Q: What does r2SCAN give for an In atom (bonded to 5 O; 3.03 Å from the defect) at an O vacancy holding one H (charge -1; as H on metal; the missing O was bonded to 1 In, 1 Ga and 2 Zn; nearest metals Zn at 1.8 Å, In at 2.0 Å, Ga at 2.2 Å, Zn at 2.3 Å and In at 3.4 Å) in amorphous InGaZnO4 (cooled at 270 K/ps) (remark: such values missed their lab check, which had only other elements; a learned potential made the glass; it may ionize in a larger cell; metals trap two of the electrons, and in HSE06 such forms are almost never as stable as charge +1; includes a lasting rearrangement of the glass; the sign means little, as η is near 1)?
A: The quadrupole coupling C_Q of ¹¹⁵In is 164 MHz and the field-gradient asymmetry η is 0.90.